Calculated properties

| compound | space group | system | functional | result |
|---|---|---|---|---|
| orthorhombic Sc2ZrMoN4 | Pmmn, no. 59 | (0 1 2) face | r²SCAN | specific surface energy 2.43 J/m² |
| monoclinic Hf9Ta7N24 | P2, no. 3 | - | r²SCAN | volume per atom 12.2 Å³ per atom |